{"compound": "Si-terminated C54-TiSi2(111) slab with one B-for-Si substitution in its top atomic layer", "system": "indices refer to a cell with a < b < c", "method": "rev-vdW-DF2", "remark": "this method missed its lab check on pure metals; the clean surface is partly reconstructed", "B-on-Si defect formation energy E_f (chemical potentials: gas-phase BH3 − 3/2 H2 for B, elemental solid for Si) [eV]": -0.20, "segregation energy E_seg with respect to the same type of site at a depth of 4.4 Å (negative if this site is favoured) [eV]": -0.51}
{"compound": "Co/Si-terminated CoSi(100) with one Co atom 0.9 Å below the surface replaced by N", "system": "relaxed N position: off-site", "method": "rev-vdW-DF2", "remark": "this method missed its lab check on pure metals; the clean slab may be magnetic; metastable, as the impurity lies over 1 eV lower away from the site", "reaction energy for substituting N for Co, consuming NH3(g) and releasing 3/2 H2(g) and ferromagnetic Co(s) [eV]": 2.83}
{"compound": "P substituted at the Ta position in non-crystalline Ta36Si14N50", "system": "sample mean, one value per site", "method": "PBEsol on r²SCAN geometries", "remark": "not checked against measurements; a learned potential made the glass; only 1 site gave a value", "substitutional energy with respect to bulk phosphorus and bulk tantalum [eV]": 1.75}
{"compound": "I in place of one Ni atom 4.2 Å below the Al/Ni-terminated NiAl(110) surface", "method": "RPBE on rescaled rev-vdW-DF2 geometries", "remark": "the same calculation in rev-vdW-DF2 missed its lab check on pure metals", "substitutional defect formation energy E_f (I source: gaseous HI − ½ H2, Ni sink: ferromagnetic solid Ni) [eV]": 6.39}
{"compound": "Ni in place of one Ru atom in the top plane of the Ru(10-10) surface", "method": "r²SCAN+rVV10 on rescaled rev-vdW-DF2 geometries", "remark": "the same calculation in rev-vdW-DF2 missed its lab check on pure metals", "substitution energy relative to bulk Ru and ferromagnetic bulk Ni [eV]": -0.28, "segregation energy E_seg with respect to the same type of site at a depth of 4.6 Å (negative if this site is favoured) [eV]": -0.67}
{"compound": "substitutional Br impurity at a lattice site 1.2 Å beneath the (110) surface of Rh", "system": "relaxed Br position: off-site", "method": "RPBE on rescaled rev-vdW-DF2 geometries", "remark": "the same calculation in rev-vdW-DF2 missed its lab check on pure metals", "E_f(Br_Rh) vs. HBr(g) − 0.5 H2(g) and solid Rh [eV]": -0.17, "segregation energy E_seg with respect to the same type of site at a depth of 5.2 Å (negative if this site is favoured) [eV]": -3.72}
{"compound": "Al/Ru-terminated RuAl(110) with one Al atom 4.2 Å below the surface replaced by Cu", "method": "RPBE on rescaled rev-vdW-DF2 geometries", "remark": "the same calculation in rev-vdW-DF2 missed its lab check on pure metals", "reaction energy ΔE for host + Cu(s) → Cu-substituted host + Al(s) [eV]": 2.17}
{"compound": "In in place of one Sc atom 2.6 Å below the Al/Sc-terminated Al3Sc(111) surface", "system": "In relaxes off the site", "method": "r²SCAN+rVV10 on rescaled rev-vdW-DF2 geometries", "remark": "the same calculation in rev-vdW-DF2 missed its lab check on pure metals", "In-on-Sc defect formation energy E_f (chemical potentials: gas-phase InH3 − 3/2 H2 for In, elemental solid for Sc) [eV]": 0.89, "segregation energy E_seg with respect to the same type of site at a depth of 4.9 Å (negative if this site is favoured) [eV]": -0.71}
{"compound": "Hf_Ta defect 3.3 Å beneath the Si-terminated (10-12) surface of TaSi2", "method": "r²SCAN+rVV10 on rescaled rev-vdW-DF2 geometries", "remark": "the same calculation in rev-vdW-DF2 missed its lab check on pure metals", "reaction energy ΔE for host + Hf(s) → Hf-substituted host + Ta(s) [eV]": -0.03, "segregation energy E_seg with respect to the same type of site at a depth of 4.2 Å (negative if this site is favoured) [eV]": -0.08}
{"compound": "Ta substituted at the W position in non-crystalline W2N", "system": "sample mean, one value per site", "method": "PBEsol on r²SCAN geometries", "remark": "not checked against measurements; a learned potential made the glass", "substitutional energy with respect to bulk tantalum and bulk tungsten [eV]": -0.58}
{"compound": "substitutional N impurity at a lattice site 2.2 Å beneath the (110) surface of Nb", "system": "relaxed N position: off-site", "method": "BEEF-vdW on rescaled rev-vdW-DF2 geometries", "remark": "the same calculation in rev-vdW-DF2 missed its lab check on pure metals; metastable, as a structure with a displaced host atom lies over 1 eV lower", "N-on-Nb defect formation energy E_f (chemical potentials: gas-phase NH3 − 3/2 H2 for N, elemental solid for Nb) [eV]": 1.24, "segregation energy E_seg with respect to the same type of site at a depth of 4.6 Å (negative if this site is favoured) [eV]": 0.23}
{"compound": "Al substituted at the Nb position in non-crystalline Ni60Nb40", "system": "sample mean, one value per site", "method": "RPBE on r²SCAN geometries", "remark": "not checked against measurements; a learned potential made the glass; only 2 sites gave a value", "substitutional energy with respect to bulk aluminum and bulk niobium [eV]": -0.52}
{"compound": "In_Nb defect 1.2 Å beneath the Si-terminated (10-12) surface of NbSi2", "system": "relaxed In position: off-site", "method": "r²SCAN+rVV10 on rescaled rev-vdW-DF2 geometries", "remark": "the same calculation in rev-vdW-DF2 missed its lab check on pure metals", "In-on-Nb defect formation energy E_f (chemical potentials: gas-phase InH3 − 3/2 H2 for In, elemental solid for Nb) [eV]": -0.42, "segregation energy E_seg with respect to the same type of site at a depth of 4.1 Å (negative if this site is favoured) [eV]": -2.79}
{"compound": "substitutional Sn on the Rh site 0.5 Å below the Si-terminated (011) surface of MnP-type RhSi", "system": "b < a < c setting, Sn relaxes off-site", "method": "r²SCAN+rVV10 on rescaled rev-vdW-DF2 geometries", "remark": "the same calculation in rev-vdW-DF2 missed its lab check on pure metals", "formation energy of substitutional Sn on the Rh site (relative to bulk solid α-Sn and Rh) [eV]": 1.43}
{"compound": "substitutional In impurity at a lattice site 5.4 Å beneath the (100) surface of Cu", "method": "r²SCAN+rVV10 on rescaled rev-vdW-DF2 geometries", "remark": "the same calculation in rev-vdW-DF2 missed its lab check on pure metals", "In-on-Cu defect formation energy E_f (chemical potentials: gas-phase InH3 − 3/2 H2 for In, elemental solid for Cu) [eV]": -1.69}
{"compound": "Ir substituted at the Ti position in non-crystalline TiSi", "system": "sample mean, one value per site", "method": "PBEsol on r²SCAN geometries", "remark": "not checked against measurements; a learned potential made the glass", "substitutional energy with respect to bulk iridium and bulk titanium [eV]": 0.07}
{"compound": "Ta(110) with one top-layer Ta atom replaced by Sn", "method": "RPBE on rescaled rev-vdW-DF2 geometries", "remark": "the same calculation in rev-vdW-DF2 missed its lab check on pure metals", "formation energy of substitutional Sn on the Ta site (relative to bulk solid α-Sn and Ta) [eV]": -1.35, "segregation energy E_seg with respect to the same type of site at a depth of 4.6 Å (negative if this site is favoured) [eV]": -1.28}
{"compound": "Cu-substituted PtSi(011) (Si-terminated, one Si → Cu, site depth 5.1 Å)", "system": "b < a < c setting", "method": "RPBE on rescaled rev-vdW-DF2 geometries", "remark": "the same calculation in rev-vdW-DF2 missed its lab check on pure metals", "reaction energy ΔE for host + Cu(s) → Cu-substituted host + Si(s) [eV]": 0.52}
{"compound": "substitutional Ag at the Al site 2.7 Å below the Al-terminated γ-TiAl(110) surface", "system": "indices in the basis of the four-atom cell's lattice vectors", "method": "BEEF-vdW on rescaled rev-vdW-DF2 geometries", "remark": "the same calculation in rev-vdW-DF2 missed its lab check on pure metals", "reaction energy ΔE for host + Ag(s) → Ag-substituted host + Al(s) [eV]": 1.03, "segregation energy E_seg with respect to the same type of site at a depth of 5.5 Å (negative if this site is favoured) [eV]": -0.08}
{"compound": "Ti in place of one Mo atom in the top plane of the Mo(100) surface", "method": "BEEF-vdW on rescaled rev-vdW-DF2 geometries", "remark": "the same calculation in rev-vdW-DF2 missed its lab check on pure metals; a whole plane shifted sideways, so it may depend on the slab's size", "reaction energy ΔE for host + Ti(s) → Ti-substituted host + Mo(s) [eV]": -0.97, "segregation energy E_seg with respect to the same type of site at a depth of 4.6 Å (negative if this site is favoured) [eV]": -0.44}
{"compound": "P in place of one Mo atom 0.6 Å below the Si-terminated Mo3Si(110) surface", "system": "P relaxes off the site", "method": "r²SCAN+rVV10 on rescaled rev-vdW-DF2 geometries", "remark": "the same calculation in rev-vdW-DF2 missed its lab check on pure metals", "P-on-Mo defect formation energy E_f (chemical potentials: gas-phase PH3 − 3/2 H2 for P, elemental solid for Mo) [eV]": 0.69, "segregation energy E_seg with respect to the same type of site at a depth of 4.1 Å (negative if this site is favoured) [eV]": -0.32}
{"compound": "W(110) with one top-layer W atom replaced by Sn", "method": "rev-vdW-DF2", "remark": "this method missed its lab check on pure metals", "formation energy of substitutional Sn on the W site (relative to bulk solid α-Sn and W) [eV]": -1.33, "segregation energy E_seg with respect to the same type of site at a depth of 4.4 Å (negative if this site is favoured) [eV]": -3.12}
{"compound": "Mo-substituted Al3Ti(110) (Al-terminated, one Al → Mo, site depth 1.1 Å)", "method": "rev-vdW-DF2", "remark": "this method missed its lab check on pure metals", "reaction energy ΔE for host + Mo(s) → Mo-substituted host + Al(s) [eV]": 0.62, "segregation energy E_seg with respect to the same type of site at a depth of 4.0 Å (negative if this site is favoured) [eV]": -0.20}
{"compound": "B in place of one Ti atom 4.2 Å below the TiN(100) surface", "system": "relaxed B position: off-site", "method": "BEEF-vdW on rescaled rev-vdW-DF2 geometries", "remark": "the same calculation in rev-vdW-DF2 missed its lab check on pure metals; run without spin, though it may be magnetic", "B-on-Ti defect formation energy E_f (chemical potentials: gas-phase BH3 − 3/2 H2 for B, elemental solid for Ti) [eV]": 2.98}